Computed values

[PBE] Np4As2Te [#122]: formation energy = -0.49 eV/atom
[PBEsol] Ba3CoN3 [#176]: magnetic moment per atom = 0.00 μ_B/atom
[r2SCAN] Sr2CaUO6 [P21/c]: formation energy = -3.39 eV/atom
[HSE06] SiB2O5 [P-6]: calculated direct band gap = 7.66 eV
[HSE06] K2CuInCl6 [Fm-3m]: calculated direct band gap = 1.26 eV
[r2SCAN] LaCr2Si2C [P4/mmm]: V/N = 15.0 Å³/atom
[r2SCAN] Zr4Ti5Al3 [#187]: magnetic moment per atom = 0.00 μ_B/atom
[a test of r2SCAN+rVV10's magnetic order (no splitting calculated)] 2H-NbS2 [P63/mmc]: HSE06 mean altermagnetic band splitting = 0.000 eV
[r2SCAN] NbFeB [P-62m]: largest local moment = 1.82 μ_B, net magnetization = 0.13 T, magnitude of the spin polarization at the Fermi level = 28 %, FM stabilisation energy against the most favourable competing order = -128.1 meV per magnetic atom
[r2SCAN+U] RbCoFe3O7 [#143]: formation energy = -1.53 eV/atom
[r2SCAN] Li5TlS4 [#166]: calculated band gap Eg = 0.77 eV
[a learned potential, on a structure that the potential relaxed and DFT didn't] Gd4OsO4 [I4/m]: volume after relaxation with a machine-learning interatomic potential instead of DFT = 17.61 Å³/atom, energy of formation ΔEf from a machine-learned interatomic potential at the geometry optimized with that potential rather than DFT = -2.702 eV/atom, energy relative to competing phases from a machine-learning potential, on a geometry optimized with the potential but not with DFT = 170 meV/atom